First-principles data

## pre-reaction complex of the gas-phase ligand exchange WO₂Cl₂ + AlH₃ → WH(O)₂Cl + AlH₂Cl, singlet spin state
r2SCAN-D4//ωB97X-D3(BJ) results
remark: not checked against measurements
enthalpy change from the free reactants at 298 K: -143.3 kJ/mol

## initially bare anatase TiO2(101), after adsorbing 3.4 HCl per nm², 1.16 nm² cell
r2SCAN+rVV10 results
vacuum-level shift ΔE$_{vac}$ from the unmodified surface, with the slab-interior potential as reference: 0.68 eV